Computed values

DFT-PBEsol predicts that HgCdSSe (space group Cm, #8) has an energy of mixing ΔE_mix (reference states: Hg₂SSe and Cd₂SSe, both in space group R3m) of 6.465 meV atom⁻¹.

DFT-PBEsol predicts that Hg₅CdS₃Se₃ (space group Cm, #8) has an energy of mixing ΔE_mix (reference states: Hg₂SSe and Cd₂SSe, both in space group R3m) of 4.576 meV atom⁻¹.